Simulation summary

| Crystal | Space group | System | Theory | Remark | Substitution energy [eV] |
|---|---|---|---|---|---|
| CaN2 | I4/mmm | Hf substituting for Ca, 1 in 8 | PET-OMAD-S (machine-learned potential) | - | -0.24 |
| BiSbSe₂Te | Cm, no. 8 | P_{Se} center (site 1 of 4), sublattice concentration 1/12 | PET-OMat-S+D3(BJ) (machine-learned potential) | - | 1.19 |
| Si2CGe | P3m1 | Ga substituting for Si (3-fold site), 1 in 18 | PW91 | doubtful: it includes the strain energy of another functional's geometry | -1.17 |
| Ge₇C | P3m1, no. 156 | P_{Ge} center (site 5 of 7), sublattice concentration 1/28 | DFT (PBEsol) | - | -0.15 |
| GaAlP2 | P-4m2 | Hg substituting for Ga, 1 in 8 | DFT-LDA | doubtful: it includes the strain energy of another functional's geometry | 1.77 |
| Na₂Nb₄O₁₁ | C2/m, no. 12 | Cu_{Na} center, sublattice concentration 1/4 | DFT (PBE) | doubtful: it includes the strain energy of another functional's geometry | 3.34 |
| NiCoSi₄ | R-3m, no. 166 | Au_{Ni} center, sublattice concentration 1/4 | PET-OMat-S (machine-learned potential) | - | 2.03 |
| CdZn₂S₂Te | P3m1, no. 156 | Cl_{S} center (site 1 of 4), sublattice concentration 1/12 | DFT (PBE) | doubtful: it includes the strain energy of another functional's geometry | 0.63 |
| NbMoS₄ | Cm, no. 8 | Bi_{S} center (site 1 of 4), sublattice concentration 1/24 | DFT-LDA | doubtful: it includes the strain energy of another functional's geometry | 1.83 |
| CuAlTe2 | I-42d | Si substituting for Al, 1 in 8 | AM05 | doubtful: it includes the strain energy of another functional's geometry | 1.77 |
| germanium | Ia-3, no. 206 | C_{Ge} center, sublattice concentration 1/32 | PET-OMat-S (machine-learned potential) | - | 2.27 |
| NaCuAs | P6₃/mmc, no. 194 | Ti_{Na} center, sublattice concentration 1/8 | PET-MAD-S 1.6 (machine-learned potential) | - | -0.81 |
| PbFCl | Pmmn, no. 59 | Se_{F} center, -2% biaxial strain in the (100) plane, 1/8 doping | DFT (PBEsol) | - | 5.44 |
| Mg₄SeTe₃ | P-4m2, no. 115 | Cl_{Se} center, sublattice concentration 1/4 | LAK | doubtful: it includes the strain energy of another functional's geometry | 1.43 |
| Cu₃TeS₃Cl | R3m, no. 160 | O_{Cl} center, +0.8% biaxial strain in the (0001) plane, 1/4 doping | DFT (PBE) | - | 0.56 |
| δ3-molybdenum mononitride | - | In_{Mo} center (site 1 of 2), sublattice concentration 1/16 | r2SCAN meta-GGA | doubtful: the cells may differ in a second way, such as a distortion that only some of them made, so their differences needn't come from the stated change | 3.47 |
| rock-salt ZrN | Fm-3m | P substituting for N, 1 in 16 | MACE-MPA-0 (machine-learned potential) | - | 1.96 |
| KBa2AsBr2 | Amm2 | Ca substituting for Ba, 1 in 8 | DFT (PBE) | - | 0.38 |
| zinc orthosilicate-II | - | Sb_{Si} center, sublattice concentration 1/4 | DFT (PBEsol) | doubtful | 5.97 |
| 2H-SiGe | - | As_{Ge} center, sublattice concentration 1/18 | PET-OMat-S (machine-learned potential) | - | 0.19 |
| In2Ga2Se3Te | P3m1 | As substituting for Se (site 3 of 3), 1 in 12 | PBE+D3 | doubtful: it includes the strain energy of another functional's geometry | 1.43 |
| CsK₃Br₄ | Im-3m, no. 229 | Cl_{Br} center, sublattice concentration 1/16 | PET-OMat-S+D3(BJ) (machine-learned potential) | - | -0.37 |
| Pt3Bi2S2 | I213 | Br substituting for S, 1 in 8 | revPBE | doubtful: it includes the strain energy of another functional's geometry | 0.90 |
| RuAl₂ | P4/mmm, no. 123 | Ge_{Al} center, sublattice concentration 1/16 | SevenNet-0 (machine-learned potential) | - | 0.24 |